First-principles data

Q: What does r2SCAN give for Se_As in Ba2ZnAsSb in No. 11 (doped with 25% selenium)?
A: The a-axis lattice constant is 7.861 Å, the unit cell dimension b is 4.641 Å, the c lattice constant is 10.07 Å, the average distance from the dopant site to its nearest neighbor is 2.447 Å and the volume change per atom is -0.618 %.

Task: estimate the r2SCAN result for a neutral O vacancy (site 3 of 3) in LaBiRu2O6 in Imm2 (30-atom cell).
Answer: electronic density of states near the Fermi level (within about 0.4 eV) 0.332 states/eV per atom, spin polarisation in the vicinity of the Fermi level -71.22 %, total spin magnetic moment of the cell 6 Bohr magnetons and largest local spin magnetic moment μ_spin 0.910 Bohr magnetons

Q: What does vdW-DF2 give for P_S (site 1 of 3) in a sheet of ordered InGaS1.5Te1.5 (1-in-6 replacement)?
A: The E_vac − EF is 5.64 eV.

Q: What does SCAN+rVV10 give for LuIn8As9 in No. 8 (intermediate pair configuration) (remark: doubtful: it includes the strain energy of another functional's geometry)?
A: The binding energy Eb of the defect pair (negative for attraction) is -0.050 eV.